First-principles data

formula & space group & system & theory & remark & result & measured \\
\hline
tetragonal HgZnGe$_{2}$As$_{4}$ & I$\bar{4}$, No. 82 & temperature: 300 & Boltzmann equation in the hybrid HSE06+D3 & - & mean lattice thermal conductivity at 300 K by the Boltzmann equation in HSE06 6.00 W/(m K); lattice thermal conductivity in its worst direction at 300 K by the Boltzmann equation in HSE06 5.35 W/(m K); ratio of the best direction's lattice thermal conductivity to the worst's at 300 K by the Boltzmann equation in HSE06 1.18; mean width of the phonons, as a share of their frequency, at 300 K by the Boltzmann equation in HSE06 1.22 %; share of the lattice thermal conductivity that is tunnelling between modes at 300 K by the Boltzmann equation in HSE06 1.41 % & - \\
gamma-TiCu & - & - & r²SCAN & - & phonon-limited resistivity at 300 K along the best direction in r2SCAN, with any correction for spin-orbit coupling 16.32 μΩ cm & - \\
Sc4Os7Ge6 & Im-3m & (111) surface & r²SCAN & - & surface energy 1.79 J/m2 & - \\
monoclinic Mg$_{8}$In & C2/m, No. 12 & - & r²SCAN & - & shear modulus 21 GPa; Young's modulus 55 GPa & - \\
Pb7Zr3O20 & Cmmm & - & r2SCAN, of the electrons alone, at long wavelengths & - & birefringence 0.112; refractive index 2.413 & - \\
monoclinic AsS$_{2}$ & C2, No. 5 & - & r²SCAN & - & density 3.03 g/cm³; energy above competing phases 18 meV/atom; cohesive energy 3.05 eV/atom & - \\
rhombohedral CdGa$_{4}$As$_{4}$Se & R3m, No. 160 & - & HSE & - & net moment 0.00 μB/atom & - \\
silver beryllium aluminum telluride (AgBe₂AlTe₄) & I-42m & - & AMSET without the carriers' screening of phonons (r2SCAN's bands fitted to HSE06's, with spin-orbit coupling) & - & mobility of electrons at 900 K by AMSET 34 cm²/(V s); peak power factor with electrons at 900 K by AMSET 37.2 μW/(cm K²); Seebeck coefficient with 10¹⁹ electrons per cm³ at 900 K by AMSET -430 μV/K; peak figure of merit with electrons at 900 K for an assumed lattice 1.16; mobility of electrons at 900 K by AMSET along the second-best axis 30 cm²/(V s); rate at which polar phonons scatter electrons in the pure crystal at 900 K 88.4 per ps & - \\
tetragonal lanthanum oxytelluride & I4/mmm, No. 139 & - & r2SCAN with the gap of HSE06, with independent particles & - & highest principal long-wave refractive index 2.49; energy of the single oscillator that stands for its dispersion 5.7 eV & - \\
orthorhombic Ca$_{5}$NbN$_{5}$ & Pbcm, No. 57 & - & Boltzmann equation in r2SCAN & - & share of the lattice thermal conductivity that is tunnelling between modes at 300 K by the Boltzmann equation in r2SCAN 15.24 %; ratio of the best direction's lattice thermal conductivity to the worst's at 300 K by the Boltzmann equation in r2SCAN 1.42; lattice thermal conductivity in its worst direction at 300 K by the Boltzmann equation in r2SCAN 3.70 W/(m K); mean width of the phonons, as a share of their frequency, in r2SCAN at 300 K 1.9 %; mean lattice thermal conductivity in r2SCAN at 300 K 4.33 W/(m K) & - \\
orthorhombic PtAlO$_{4}$ & Cmmm, No. 65 & temperature: 300 & r²SCAN & - & share of the heat-carrying phonons' scattering that is by four-phonon collisions at 300 K by the Boltzmann equation in r2SCAN 3.0 %; free path beyond which half of the heat is carried at 300 K by the Boltzmann equation in r2SCAN 108.7 nm; rise in the lattice thermal conductivity in r2SCAN at 300 K with one isotope of each element 1.39 % & - \\
Zn2SnSiP4 & I-4 & - & HSE & - & energy of formation -0.32 eV/atom & - \\
gamma2-AuZn$_{3}$ & - & - & r²SCAN & - & density 10.79 g/cm³; energy above competing phases -23 meV/atom; cohesive energy 2.14 eV/atom; states at Fermi level 0.25 per eV per atom & - \\
AsSe2 & P21 & - & r2SCAN+rVV10 & - & lattice thermal conductivity along a at 300 K by the Boltzmann equation in r2SCAN 1.10 W/(m K); lattice thermal conductivity along b at 300 K by the Boltzmann equation in r2SCAN 0.73 W/(m K); lattice thermal conductivity along c at 300 K by the Boltzmann equation in r2SCAN 1.22 W/(m K); free path beyond which half of the heat is carried at 300 K by the Boltzmann equation in r2SCAN 24.0 nm; mean lattice thermal conductivity with one isotope of each element at 300 K by the Boltzmann equation in r2SCAN 1.06 W/(m K); share of the heat-carrying phonons' scattering that is by four-phonon collisions at 300 K by the Boltzmann equation in r2SCAN 7.0 % & - \\
tetragonal Fe$_{2}$Pt$_{3}$Al & P4/mmm, No. 123 & - & GGA-PBEsol & - & phonon-limited resistivity at 300 K along the best direction 6.09 μΩ cm; mean spin polarisation of a current that phonons alone scatter 83 %; size of the mean spin polarisation of a current that phonons alone scatter 83 %; largest spin polarisation along any direction of a current that phonons alone scatter 83 % & - \\
CaTi2SnO6 & Amm2 & - & Meep, on r2SCAN with the gap of HSE06 & - & efficiency of a flat lens's zone at 633 nm 42.6 % & - \\
MgZr3Pd12 & P4/mmm & (114) surface & r²SCAN & - & work function 4.64 eV & - \\
Ti2SnO6 & P42/mnm & - & r²SCAN & - & density 5.22 g/cm³; energy above competing phases 39 meV/atom; cohesive energy 6.10 eV/atom & - \\
orthorhombic Sr$_{2}$CaRh & Pnma, No. 62 & - & r2SCAN+rVV10 & - & shear modulus 14 GPa; Young's modulus 36 GPa & - \\
rhombohedral scandium carbodiimide & R$\bar{3}$c, No. 167 & - & r2SCAN+rVV10 & - & density 2.38 g/cm³; energy above competing phases -57 meV/atom; cohesive energy 6.37 eV/atom & - \\
hexagonal La2O3 & P-3m1 & - & r2SCAN with independent particles and HSE06's gap, at long wavelengths & - & long-wave birefringence by independent particles 0.026; long-wave refractive index by independent particles 2.04 & refractive index 2 \\
Ba3Fe3SbSi2O14 & P321 & - & r2SCAN+U & - & bulk modulus 98 GPa & - \\
Ti4CN3 & R-3m & (01-18) surface & r²SCAN & - & work function 3.04 eV & - \\
tetragonal SrPdIn$_{6}$ (102) & P4/mmm, No. 123 & - & r2SCAN+rVV10 & - & surface energy 0.76 J/m2 & - \\
tetragonal YTcSi & P4/nmm, No. 129 & - & r²SCAN & - & calculated band gap 0.00 eV & - \\
tetragonal Y$_{4}$HfN$_{4}$ & I4/m, No. 87 & - & r²SCAN & - & net moment 0.00 μB/atom & - \\
hexagonal Sc$_{6}$OsBi$_{2}$ (10$\bar{1}$0) & P$\bar{6}$2m, No. 189 & - & r²SCAN & - & work function 3.25 eV & - \\
Ca2HgCdSe4 & I-42m & - & r2SCAN+rVV10 & - & calculated least direct gap 1.63 eV & - \\
cubic Lu$_{3}$Au$_{3}$Bi$_{4}$ & I$\bar{4}$3d, No. 220 & temperature: 300, mass of: Lu, mass: 150.4 & Boltzmann equation in the hybrid HSE06, with Lu's mass set to 150.4 & - & mean lattice thermal conductivity at 300 K by the Boltzmann equation in HSE06, with one element's mass changed 0.89 W/(m K); lattice thermal conductivity in its best direction at 300 K by the Boltzmann equation in HSE06, with one element's mass changed 0.89 W/(m K); lattice thermal conductivity in its worst direction at 300 K by the Boltzmann equation in HSE06, with one element's mass changed 0.89 W/(m K); ratio of the best direction's lattice thermal conductivity to the worst's at 300 K by the Boltzmann equation in HSE06, with one element's mass changed 1.00; mean lattice thermal conductivity with one isotope of each element at 300 K by the Boltzmann equation in HSE06, with one element's mass changed 0.89 W/(m K); mean width of the phonons, as a share of their frequency, at 300 K by the Boltzmann equation in HSE06, with one element's mass changed 2.19 % & - \\
tetragonal Fe$_{4}$Ni$_{5}$ & I4/mmm, No. 139 & j: 0.3, double counting: fixed, bands: r2scan, kelvin: 600 & r2SCAN+DMFT at 600 K with J = 0.3 eV and a fixed double counting, paramagnetic, with an assumed rate for phonons & with mostly assumed scattering & paramagnet's resistivity at 600 K by DMFT 45 μΩ cm & - \\
CaMnFeSi2 & I-4m2 & - & r²SCAN & - & energy of formation -0.39 eV/atom & - \\
Ta2NbWS8 & Imm2 & - & r2SCAN, from the optical spectrum & - & plasma energy of the free electrons 2.50 eV & - \\